Simulation summary

Compound & Space group & Theory & Result \\
\hline
niobium carbide (Nb2C) & P-3m1, #164 & hybrid DFT (HSE06) & D(E) averaged from about 0.2 eV below to about 0.2 eV above EF 0.231 states/eV per atom; average electron speed at the Fermi level 3.886 10⁵ m/s \\
copper silicide (Cu2Si3) & P-3m1, #164 & AM05 & D(E) averaged from about 0.2 eV below to about 0.2 eV above EF 0.369 states/eV per atom \\